When the reaction RuCl2* → RuCl* + Cl* on Ru/Si-terminated CsCl-type RuSi(110) precovered with 14.4 Si per nm² (cell cross-section 0.97 nm^2) is calculated with harmonic transition-state theory on RPBE//rev-vdW-DF2 (remark: an adsorbed state may be short-lived; the surface itself rearranges; the saddle has no imaginary mode on a rigid slab; a lower path, on which other bonds change too, may exist), the log10 of the backward rate constant in s⁻¹ (300 °C, per site at unit coverages) is 3.8.
When the reaction Ir(CH2CCH2)(CO)3* → Ir(CO)3* + CH2CCH2* on Ir(111) precovered with 6.2 CH3C per nm² (1.61 nm² cell) is calculated with harmonic transition-state theory on rev-vdW-DF2 (remark: this method missed its lab check on clean surfaces' barriers), the log10 of the backward rate constant in s⁻¹ (300 °C, per site at unit coverages) is 4.4.
When the decomposition of SiCl2* to SiCl* + Cl* over Co/Si-terminated CoSi(100) in the presence of preadsorbed atomic oxygen (10.2 atoms/nm²) (cell cross-section 1.17 nm^2) is calculated with harmonic transition-state theory on optB88-vdW//rev-vdW-DF2 (remark: the same calculation in rev-vdW-DF2 missed its lab check on clean surfaces' barriers; the surface itself rearranges; the layer rearranges into a lower form than its reference; an adsorbed state may be short-lived; the saddle has no imaginary mode on a rigid slab; counts from the reactant's rearranged layer; may include a further rebuilding of the surface), the log10 of the backward rate constant in s⁻¹ (300 °C, per site at unit coverages) is 11.1.
When the reaction CO* → C* + O* on Al/Co-terminated CoAl(110) precovered with 6.6 O per nm² (cell cross-section 0.91 nm^2) is calculated with harmonic transition-state theory on RPBE//rev-vdW-DF2, the log10 of the backward rate constant in s⁻¹ (300 °C, per site at unit coverages) is 0.2.
We ran harmonic transition-state theory on RPBE//rev-vdW-DF2 on WOI3(a) → WI3(a) + O(a) on the W(110) facet (remark: a bond is so stretched that an adsorbate may be little more than its pieces; further bonds break past the saddle) and found that its log10 of the backward rate constant in s⁻¹ (300 °C, per site at unit coverages) is 1.2.
We ran harmonic transition-state theory on RPBE//rev-vdW-DF2 on O elimination from adsorbed CO2 to adsorbed CO on Al-terminated RuAl(100) already carrying 11.2 CO/nm² (cell cross-section 1.07 nm^2) (remark: the layer rearranges into a higher form than its reference, and a lower one may exist) and found that its log10 of the backward rate constant in s⁻¹ (300 °C, per site at unit coverages) is 2.7 and its log10 of the reaction probability per collision from the gas (300 °C, if the layer doesn't block it) is -23.3.
When the reaction CO* → C* + O* on Si/Ti-terminated C54-TiSi2(131) (axes a < b < c) is calculated with harmonic transition-state theory on r²SCAN+rVV10//rev-vdW-DF2 (remark: the same calculation in rev-vdW-DF2 missed its lab check on barriers; the surface itself rearranges), the log10 of the backward rate constant in s⁻¹ (300 °C, per site at unit coverages) is -7.2.
We ran harmonic transition-state theory on RPBE//rev-vdW-DF2 on Si2H6* → SiH3SiH2* + H* on Co-precovered, Si-terminated CoSi2(111) (5.4 Co/nm²) (cell cross-section 1.12 nm^2) (remark: no saddle was found on the path; may be too fast, as any rise to the separated fragments isn't counted; a reactant or product has no intact minimum) and found that its log10 of the backward rate constant in s⁻¹ (300 °C, per site at unit coverages) is 8.0.
We ran harmonic transition-state theory on RPBE//rev-vdW-DF2 on the reaction TiCpCl3* + SiCl3* → TiCpCl2* + SiCl4* on Si/Ti-terminated Ti5Si3(0001) (remark: the program warned about an electronic state; an adsorbate's ring lies on the surface, and has nearly left its metal; close to its periodic image, so may depend on the cell's size; only an estimate, as no saddle converged) and found that its log10 of the backward rate constant in s⁻¹ (300 °C, per site at unit coverages) is -3.6.
When the reaction Rh(CO)2* → Rh(CO)* + CO* on Al/Rh-terminated RhAl(110) precovered with 5.9 Al(CH3) per nm² (cell cross-section 1.01 nm^2) is calculated with harmonic transition-state theory on optB88-vdW//rev-vdW-DF2 (remark: the same calculation in rev-vdW-DF2 missed its lab check on clean surfaces' barriers; the layer rearranges into a higher form than its reference, and a lower one may exist; the saddle has no imaginary mode on a rigid slab), the log10 of the backward rate constant in s⁻¹ (300 °C, per site at unit coverages) is 2.6.
We ran harmonic transition-state theory on r²SCAN+rVV10//rev-vdW-DF2 on the reaction MoCp2* + O* → Mo(cyclo[CCHCHCHCH])(Cp)* + OH* on Mo(111) (remark: the same calculation in rev-vdW-DF2 missed its lab check on barriers; an adsorbate's ring lies on the surface, and has nearly left its metal) and found that its log10 of the backward rate constant in s⁻¹ (300 °C, per site at unit coverages) is 6.1.
We ran harmonic transition-state theory on rev-vdW-DF2 on the reaction SiI3OCH(CH2N(CH3)2)(CH3)* → dmap* + SiI3* on Ni/Si-terminated NiSi(010) (axes b < a < c) (dmap: 1-dimethylamino-2-propoxide) (remark: this method missed its lab check on barriers; an adsorbate has partly split; the path may rise further; it probably has a faster way to split; only an estimate, as no saddle converged) and found that its log10 of the backward rate constant in s⁻¹ (300 °C, per site at unit coverages) is -3.2.